Computed values

Q: What does r2SCAN give for orthorhombic Pd4Si in Cmmm?
A: The near-Fermi-level density of states (DOS, window half-width ≈ 0.4 eV) is 0.426 states/eV per atom.

Task: estimate the LDA result for rock-salt CdTe in Fm-3m.
Answer: near-Fermi-level density of states (DOS, window half-width ≈ 0.4 eV) 0.423 states/eV per atom

Task: estimate the r2SCAN+rVV10 result for tetragonal La2Ni2SnSiN2 in P4mm ((1,1) superlattice).
Answer: near-Fermi-level density of states (DOS, window half-width ≈ 0.4 eV) 0.398 states/eV per atom

Task: estimate the optB88-vdW result for CaGeN in P4/nmm.
Answer: near-Fermi-level density of states (DOS, window half-width ≈ 0.4 eV) 0.174 states/eV per atom

Q: What does OFR2 give for hexagonal InB2 in P6/mmm?
A: The near-Fermi-level density of states (DOS, window half-width ≈ 0.4 eV) is 0.290 states/eV per atom.

Q: What does rSCAN give for cubic Ti6AgAu in Pm-3 ((1,1) superlattice)?
A: The near-Fermi-level density of states (DOS, window half-width ≈ 0.4 eV) is 1.093 states/eV per atom.

Task: estimate the HSE06 result for monoclinic MgHfZr in P21/m ((2,2) superlattice).
Answer: near-Fermi-level density of states (DOS, window half-width ≈ 0.4 eV) 0.437 states/eV per atom

Q: What does revTPSS give for tetragonal Ti4Mo in I4/m?
A: The near-Fermi-level density of states (DOS, window half-width ≈ 0.4 eV) is 1.496 states/eV per atom.